[r2SCAN+rVV10 shifted to the HSE06 gap] C10H18N4O6 (P-1): refractive index extrapolated to infinite wavelength = 1.60, high-frequency dielectric constant = 2.56, index of refraction at 589 nm = 1.62, static electronic birefringence = 0.174, 589 nm birefringence = 0.182, ν_d = 59
[r2SCAN+rVV10] cubic ZnNb₄Te₈ (F4̄3m): avg. Bader charge (Zn) = 0.54 e, avg. Bader charge (Nb) = 1.21 e, avg. Bader charge (Te) = -0.67 e
[r2SCAN+rVV10] orthorhombic C₁₁H₁₀Cl₂N₄OZn (Fdd2): Pugh's ductility index (B/G) = 2.62, speed of sound (longitudinal) = 3.76 km s⁻¹, v_t = 1.89 km s⁻¹, average sound velocity = 2.12 km s⁻¹, Debye temperature θ_D = 276 K, lower limit of lattice thermal conductivity = 0.80 W m-1 K-1
[r2SCAN] orthorhombic AgIn₃Sn (Fmmm): V_zz(Ag) = -2.59 ×10²¹ V/m², asymmetry parameter of the electric field gradient at Ag = 0.62
[r2SCAN] tetragonal Zr₂PdAu (P4/mmm): unscreened free-electron (Drude) plasma energy = 6.58 eV, smallest principal Drude plasma energy ħω_p = 6.38 eV, lowest plasmon frequency = 12.54 eV, plasmonic quality factor −ε_1/ε_2 at 633 nm = 1.4, solar absorptance at zero transmittance = 30 %, light transmittance τ_v of a 10 nm layer = 45 %
[r2SCAN] cubic PtSnSe (P2₁3): Pugh's ductility index (B/G) = 1.90, speed of sound (longitudinal) = 4.37 km s⁻¹, v_t = 2.43 km s⁻¹, average sound velocity = 2.71 km s⁻¹, Debye temperature θ_D = 292 K, lower limit of lattice thermal conductivity = 0.67 W m-1 K-1
[r2SCAN] monoclinic Ti₂CoRhAs₂ (Pm): single-crystal elastic constant C11 = 279 GPa, single-crystal elastic constant C12 = 123 GPa, single-crystal elastic constant C13 = 115 GPa, single-crystal elastic constant C22 = 275 GPa, single-crystal elastic constant C23 = 115 GPa, single-crystal elastic constant C33 = 290 GPa
[r2SCAN] YZn2Ga (Amm2): avg. Bader charge (Y) = 1.59 e, avg. Bader charge (Zn) = -0.46 e, avg. Bader charge (Ga) = -0.66 e
[r2SCAN] Fe4Rh5Pt (P4/mmm): volume-normalized absorption cross section of a small nanosphere in water (400–700 nm) = 10 μm²/μm³, volume-normalized absorption cross section of a small nanosphere in water (700–1350 nm) = 4.2 μm²/μm³
[r2SCAN] hexagonal ZrV₄S₈ (P6₃/mmc): shear elastic modulus = 53.8 GPa, E = 128 GPa, Poisson's ratio = 0.19, mass per unit volume = 3.96 g cm⁻³, bulk modulus (K) = 67.5 GPa, A^U = 0.11
[r2SCAN+rVV10] monoclinic Sr₂VS₄ (P2₁/m) (remark: Some of its fitted couplings may be false, so none of these values can be relied on): ⟨μ_spin(V)⟩ including induced moments = 1 μ_B
[r2SCAN] orthorhombic Hf₆ZrNb (Amm2): enthalpy of formation = 0.08 eV per atom